First-principles data

formula  space group  case  functional  remark  result
diamond cubic Si  Fd-3m  O on Si's site  r²SCAN with HSE06 band edges  a less sure level; such peaks were too low in GaN  photoluminescence peak energy for radiative recombination of a valence-band hole with the defect in charge state -1 0.72 eV
AlN  -  N-on-Al antisite defect (N$_{Al}$), charge -2, spin 1, about Cs symmetry, nucleus: Al with 4 N at 1.88 to 1.90 Å, 5.41 Å from the atom with the most spin, mean of 2 alike  PBEsol on HSE06 geometries  the sign means little, as η is near 1  quadrupole coupling constant C$_Q$(²⁷Al) -2.44 MHz
gas-phase reaction Nb(OtBu)5 + NH3 → Nb(NH2)(OtBu)4 + tBuOH  -  -  transition-state theory on ωB97M-V//PBE0-D3(BJ)  not checked against measurements; the saddle lies below the separated products; the barrier from the reactants' complex may be much higher  common logarithm of the pseudo-unimolecular rate constant in s⁻¹ at 200 °C with the co-reactant at 100 Pa -0.9; common logarithm of the pseudo-unimolecular rate constant in s⁻¹ at 300 °C with the co-reactant at 100 Pa -0.5; common logarithm of the pseudo-unimolecular rate constant in s⁻¹ at 400 °C with the co-reactant at 100 Pa -0.2
EtSH adsorbed on Ge(100)-(2×1), with one OH and one H on each dimer, and every OH on the same side of the row  -  coverage 0.78 per nm², intact  r²SCAN+rVV10  -  adsorbate net charge from Bader analysis 0.04 e; vacuum energy level shift on adsorption 0.01 eV
bare Cu2O(111)  -  ordered monolayer of the sulfonic acid C12H26O3S (R-SO3H → RSO3* + H*, R = dodecyl, H* on a surface anion)  rev-vdW-DF2  this kind of calculation missed its lab check; a non-stoichiometric surface may be more stable; at one density or more, not every molecule is bonded to the surface; at one density or more, protons moved, so the layer isn't quite the equation's product; at one density or more, includes a rearrangement of the surface  grafting density that minimizes the energy per molecule (candidates 3.23 and 4.84) 3.23 molecules/nm²
random hcp Ru0.833Mo0.167 alloy  -  -  r2SCAN  -  a 2.725 Å; lattice constant c 4.302 Å; mean Mo-Mo bond distance 2.771 Å; mean nearest-neighbour Mo-Ru distance 2.696 Å; mean Ru-Ru bond distance 2.692 Å
melt-quenched amorphous InGaZnO$_4$ (quench rate 3 K/ps)  -  O atom (neighbours Ga at 1.90 Å (which has 4 O), Ga at 2.06 Å (5 O), In at 2.17 Å (5 O), In at 2.27 Å (5 O); 3.26 Å from the defect) at an O vacancy (charge +2; the missing O was bonded to 1 In, 1 Ga and 2 Zn; nearest metals Zn at 2.1 Å, Zn at 2.2 Å, Ga at 2.2 Å, In at 2.3 Å and Ga at 2.9 Å), 1 eV broadening, energy scale calibrated to ZnO's measured peak  r²SCAN with a full core hole  not checked against measurements; a learned potential made the glass  O K-edge XANES peak height (absolute cross section, peak 1 of 3) 1.08 Mb; X-ray absorption cross-section σ at the 2nd of 3 O K-edge peaks 0.93 Mb; oxygen K-edge X-ray absorption cross section at peak 3 of 3 0.44 Mb
monoclinic ZrO2(010) between TiN(001) electrodes with 5.5 more O per nm²  -  Ti atom (bonded to 1 O at 1.98 Å and 5 N at 2.04 to 2.20 Å; 3.1 Å from the defect's centre; in the electrode's outer plane) at C on O's site (0.8 Å outside the electrode's outer plane) in a stack  PBEsol ΔSCF on r²SCAN geometries  atoms' shifts narrowly missed their lab check; one small model of the interface; includes a wider rearrangement of the stack; atoms move off their sites  Ti 2p core-level shift (CLS) referenced to the same atom in the defect-free cell -0.61 eV; initial-state part of the defect-induced Ti 2p BE shift (same atom, with vs. without the defect) -0.61 eV; final-state contribution to the Ti 2p core-level shift relative to the same atom without the defect 0.00 eV
one Cr atom on free-standing monolayer 1T-SnS2 with one S vacancy in the upper face  -  -  rev-vdW-DF2 on r²SCAN+rVV10 geometries  the same calculation in r2SCAN+rVV10 missed its lab check  saddle-point energy for passing through, measured from the free-atom limit -2.76 eV; energy difference between the penetration transition state and an adatom on the pristine sheet, positive if the transition state is higher 0.84 eV
gas-phase reaction SnMe3(NEt2) → SnMe3(NHEt) + C2H4  -  -  PBE0-D3(BJ)  not checked against measurements  enthalpy of reaction at 298 K 88.7 kJ mol⁻¹; reaction entropy at 298 K and 1 bar 175 J/(mol K)
the gas-phase dissociative ionization e⁻ + TiCl3Br → TiCl2Br + Cl⁺ + 2 e⁻  -  -  PBE0-D3(BJ)//ωB97X-D3(BJ)  not checked against measurements  thermochemical threshold at 0 K 16.77 eV
gaseous AsHF2⁻  -  doublet, anion of: difluoroarsine  ωB97X-D3(BJ)  -  R_As–H 1.525 Å; As–F distance (center to ligand) 1.960 Å; θ_F-As-F 168 °; angle subtended at As by F and H 84 °
dissociation of gaseous InF$_2$(NH$_2$) into InF$_2$ and NH$_2$  -  -  r²SCAN-D4//ωB97X-D3(BJ)  not checked against measurements  bond dissociation energy at 0 K 2.64 eV
a-InGaZnO (In:Ga:Zn = 1:1:4)  -  O atom (bonded to 1 Ga and 2 Zn; 3.34 Å from the defect) at interstitial H (charge -1; as a hydroxyl; nearest metals Zn at 2.4 Å, Zn at 2.4 Å, Ga at 3.1 Å, In at 3.4 Å and Ga at 3.4 Å)  HSE06 on r²SCAN geometries  such values missed their lab check; a learned potential made the glass; metals trap two of the electrons, and in HSE06 such forms are almost never as stable as charge +1  ¹⁷O quadrupole coupling constant (C_Q) 5.29 MHz
[Fe(C$_3$H$_2$O$_4$)(H$_2$O)$_4$]⁺ in aqueous solution  -  octahedral, sextet, ligand bound by 2 carboxyl O; ligand, in any protonation state: malonate  B3LYP-D4/C-PCM with no outer waters  -  distance from the most positive H to its bonded O atom 0.973 Å; E$_{ZPE}$ 401.5 kJ mol⁻¹; number of atoms directly bonded to the iron atom 6
P21/c monoclinic phase of ZrO$_2$ with Ti dopants occupying 9.38% of cation sites  -  stress-free, one quasi-random Zr29Ti3O64 cell  HSE06  not checked against measurements  pseudocubic short-axis length 5.121 Å; intermediate-length cell edge in the pseudocubic setting 5.164 Å; longest edge of the pseudocubic cell 5.317 Å